Pt₂Rh₂TiScMg₂ (P4̄2m, tetragonal) by HSE06 (remark: doubtful: the cell and its end members may not have kept one structure) → E_mix (ref. MgScRhPt and MgTiRhPt, both P4̄2m) 12.61 meV/atom